| Formula | Theory | Remark | Lattice constant a [Å] | Mean distance from the Se site to its 4 nearest neighbours [Å] |
|---|---|---|---|---|
| cinnabar-type HgSe | r2SCAN | doubtful | 4.414 | 2.892 |